Computed values

DFT (PBEsol) predicts that LiHf2Re in Fm-3m, no. 225 has an electron-phonon-coupling-weighted log-average phonon energy of 13.1 meV, a defect-free London length λL of 47 nm, a superconducting coherence length in the clean limit of 755 nm and an electron–phonon coupling constant times mean square phonon energy of 151 meV².
DFT (PBEsol) gives CuTiS2 in R3m, no. 160 an electron-phonon-coupling-weighted log-average phonon energy of 16.0 meV, a defect-free London length λL of 65 nm, a superconducting coherence length in the clean limit of 112 nm, a superconducting gap anisotropy on the Fermi surface of 70 % and an electron–phonon coupling constant times mean square phonon energy of 292 meV².